First-principles data

At the LAK on r2SCAN geometries level, an O atom (bonded to 1 In and 2 Ga; 3.15 Å from the defect) at an O vacancy holding one H (charge +1; as H on metal; the missing O was bonded to 2 Ga and 1 Zn; nearest metals Ga at 1.8 Å, Zn at 1.8 Å, Ga at 2.9 Å, Zn at 3.8 Å and Ga at 3.9 Å) in a-InGaZnO$_4$ (remark: such values missed their lab check; a learned potential made the glass) shows a ¹⁷O QCC (C_Q) of 5.46 MHz.